Compound; Symmetry; Theory; V/N [Å³ per atom]
Mg3TeO6; R-3; PBE; 11.4